Calculated properties

[HSE06 hybrid DFT] BaTa2O6 in P-31m, (10-11) surface, 10.7 Å film: electron affinity = 2.10 eV
[DFT-LDA] AlCsSe2(001) surface in C2/c, 11.1 Å thick film: electron affinity = 2.92 eV
[optB88-vdW] AlGa4N3P2(100) surface in C2, 11.5 Å thick film: electron affinity = 4.97 eV
[r²SCAN+D4] HgCd3S2Se2(11-20) surface in R3m, 10.5 Å thick film: electron affinity = 4.51 eV
[HSE06 hybrid DFT] VCoO4(001) surface in C2/m, 11.8 Å thick film: electron affinity = 4.99 eV
[DFT (PBEsol)] TaInBaO5(110) surface in C2/c, 11.0 Å thick film: electron affinity = 2.83 eV
[DFT (PBEsol)] CdSiPAs(010) surface in Cc, 8.1 Å thick film: electron affinity = 4.40 eV
[HSE06 hybrid DFT] Sn3O4(100) surface in Pbam, 14.6 Å thick film: electron affinity = 4.05 eV